DFT results

According to PBEsol, antifluorite Be₂C ([110] axis strained by +3%, remaining dimensions unchanged) has a lowest optical phonon frequency at Γ (imaginary shown as negative) of 560.7 1/cm, a relative permittivity εr (electronic contribution, averaged over directions) of 7.103 and a direction-averaged n(0) of 2.665. Experimentally, unstrained Be2C (Fm-3m) has a refractive index of 2.635.
At the PET-OMat-S (machine-learned potential) level, Al₃AsSb₂ in #44 shows a lowest optical phonon frequency at Γ (imaginary shown as negative) of 65.76 1/cm.
At the PBEsol level, Rb₂PdF₆ in #225 (biaxial ε∥ = -1%, (001) plane) shows a lowest optical phonon frequency at Γ (imaginary shown as negative) of 56.66 1/cm, a relative permittivity εr (electronic contribution, averaged over directions) of 2.358, a direction-averaged n(0) of 1.536 and a ne − no of 0.000.
At the LDA level, WC-type NbN in P-6m2 (+1.5% biaxial strain in the (0001) plane) shows a lowest optical phonon frequency at Γ (imaginary shown as negative) of 522.3 1/cm.